Calculated properties

Q: What does r2SCAN-D4//ωB97X-D3(BJ) give for the gas-phase DEA reaction OsBr4 + e⁻ → OsBr3 + Br⁻ (remark: not checked against measurements; a ground state's spin is unsure)?
A: The thermodynamic energy threshold E_thr at 0 K is -0.58 eV.

Q: What does DD-RSH-CAM give for calcium replacing molybdenum in molybdenite (MoS2) in P63/mmc (remark: the carriers may be the host's own)?
A: The (-1/-2) defect level above the top of the valence band is 0.78 eV and the (-1/-2) defect level below the bottom of the conduction band is 0.68 eV.

Task: estimate the optB88-vdW//r2SCAN+rVV10 result for HfCl4 adsorbed on bare NiAl(110) (0.92 nm² cell) (remark: not checked against measurements).
Answer: ΔE_ads for the molecularly adsorbed state (negative = stable) -1.43 eV

Task: estimate the optB88-vdW//rev-vdW-DF2 result for the reaction RuCp2(g) + 1/3 (CH3)3CNH2(g) → Ru(s) + 2 CpH(g) + 1/3 CH3CCH(g) + 1/3 HCN(g) (remark: this method missed its lab check, putting depositions too far uphill).
Answer: electronic reaction energy ΔE_r 1.72 eV, free energy change of the reaction at 200 °C, 1 bar of each gas 0.38 eV, free energy change of the reaction at 300 °C, 1 bar of each gas 0.13 eV and free energy change of the reaction at 400 °C, 1 bar of each gas -0.11 eV

Q: What does r2SCAN+rVV10 give for a surface Si atom (bonded to 3 O, and to N of the adsorbate; 1.4 Å below the adsorbate-free surface's top heavy atom) beside reacted SiH2(NEt2)2 (split into C4H12NSi (on O) and C4H10N (on Si)) on dehydrated a-SiO2 (strained, exposed Si sites, 1.4 free OH nm⁻²) (coverage 0.69 per nm²) (remark: one small patch, and a learned potential made the glass; the surface is metastable, as it has a lower form; other products may be lower)?
A: The shortest Si–O bond is 1.63 Å, the longest Si–O bond is 1.65 Å and the d(Si–N_ads) is 1.68 Å.

Q: What does ωB97M-V/C-PCM//B3LYP-D4 give for the H3O⁺-promoted hydrolysis of the Si–N bond of the Si3N4 model cluster Si(NH2)F2-NH2 in water (3 further explicit waters, etchant at 1 mol/L, associative path) (remark: this method missed its lab check)?
A: The G(reactant complex) − G(separated reactants) at 25 °C is 25.9 kJ mol⁻¹, the G_rel of the 1st intermediate (adduct, T = 25 °C, referenced to separated reactants) is -20.8 kJ mol⁻¹, the ΔG of TS2 vs. separated reactants (H transfer, 25 °C) is -13.6 kJ mol⁻¹, the relative free energy at 25 °C of the adduct formed as the second intermediate, with the sum of the isolated reactants set to zero is -21.2 kJ mol⁻¹, the free energy of adduct intermediate IM3 with respect to the isolated reactants at 25 °C is -21.5 kJ mol⁻¹ and the ΔG of adduct intermediate IM4 with respect to the separate reactants at 25 °C is -75.7 kJ mol⁻¹.

Q: What does optB88-vdW//rev-vdW-DF2 give for the reaction CCHCHCHC* → CCHCHCC* + H* on Cu(111) (remark: not checked against measurements)?
A: The energy change of the surface reaction, each species adsorbed on its own is 0.66 eV.

Task: estimate the r2SCAN+rVV10 result for the etch step H2O2(g) → H2O (near the surface, with no covalent bond to it) + O (on its neighbour Si and the site's own Si), with the surface's Si-Si (the named bond) parted (the first reaction of H2O2 near the Si-Si back bond of (*Si)2SiF2; once the site has reacted with 1 HF) on Si(100)-(2×1):H with one H on each dimer atom (1.18 nm² cell) (remark: this method missed its lab check on barriers; another bond may react more easily).
Answer: intrinsic barrier from the adsorbed state 0.47 eV, saddle-point energy relative to the separated reactants 0.12 eV, E_a,rev 5.76 eV and highest overall barrier between any state and a later state on the energy profile 0.47 eV

Task: estimate the ωB97M-V//ωB97X-D3(BJ) result for the entrance-channel complex of the gas-phase AlF3 + SiH3 → AlF2 + SiH3F abstraction (doublet) (remark: not checked against measurements).
Answer: 298 K enthalpy referenced to the isolated reactants -28.7 kJ mol⁻¹

Task: estimate the ωB97M-V//r2SCAN+rVV10 with a CCSD(T) cluster correction result for the reaction Ge-H* + GeH4 → Ge-GeH3* + H2 on dimerized (100) face of Si0.5Ge0.5 (2×1 reconstruction, every dimer atom singly H-terminated) (1.22 nm² cell) (remark: r2SCAN+rVV10 missed its lab check on barriers; one random arrangement of the alloy).
Answer: ΔE‡ relative to the separated reactants 2.19 eV

Q: What does hybrid DFT (HSE06) give for N interstitial within a freestanding 1T-SnSe2 monolayer?
A: The q at E_F = E_VBM + E_g/2 is 0.00 e, the highest stable charge state is 1 e and the most negative thermodynamically stable charge is -1 e.

Q: What does DFT (r2SCAN) give for Si dangling bond back-bonded to two Si and one O near the interface of the HfO2/SiO2/Si(001) stack (0.5 Å into the Si from interface 4, the lower (001) face of Si against SiO2, total charge +1, reaction: Si-F → bare Si + F in a nearby bond) (remark: one path at one site in one model; not checked against measurements)?
A: The activation energy of the reverse reaction is 0.95 eV.

Task: estimate the hybrid DFT (HSE06) result for substitutional Re on the W site in freestanding 2H-WTe2 monolayer (remark: such values missed their lab check).
Answer: (+1/0) defect level above the top of the valence band 0.76 eV, donor ionization energy (+1/0) 0.77 eV, absolute (+1/0) transition level (vacuum level = 0) -4.24 eV, acceptor ionization energy (0/-1) 1.36 eV, (0/-1) defect level below the bottom of the conduction band 0.16 eV and absolute (0/-1) transition level (vacuum level = 0) -3.63 eV

Task: estimate the r2SCAN on r2SCAN+rVV10 geometries result for an N atom (in C10H24MoN3; bonded to 2 C and Mo) of reacted Mo(NtBu)2(NMe2)2 (split into C10H24MoN3 (on Mo) and C2H6N (on Mo)) on adsorbate-free Mo(110) (coverage 0.65 per nm²) (remark: other products may be lower).
Answer: ground-state q_Bader(N) -1.23 e, Bader charge of N with the core hole (hole charge included) -1.19 e and core-hole-induced increase in the adsorbate's Bader electron count (overestimates CT) 0.76

Task: estimate the r2SCAN+rVV10 result for a surface W atom (bonded to 10 W, and to Cl of the adsorbate; level with the adsorbate-free surface's top heavy atom; one of 6 alike) beside intact adsorbed MoCl5 on adsorbate-free W(110) (coverage 0.88 per nm²) (remark: may be in another magnetic state; at best metastable, as a reacted form is lower).
Answer: d_min(W–W) 2.68 Å, longest W–W bond 3.19 Å and d(W–Cl_ads) 2.70 Å

Task: estimate the DFT-PBEsol result for Pca2₁ Hf0.5Zr0.5O2 with 3.12% Ca on cation sites, compensated by vacancies on 1.56% of O sites ((111) film at +2% biaxial strain, one quasi-random Zr16Hf15CaO63 cell) (remark: not checked against measurements).
Answer: mean static dielectric constant at fixed strain 27.1, out-of-plane static dielectric constant at fixed strain 26.1, mean optical dielectric constant 5.25, ε_a at fixed strain (static, long axis) 22.8, ε_b at fixed strain (static) 29.3 and ε_33^S (static, polar axis c) 29.4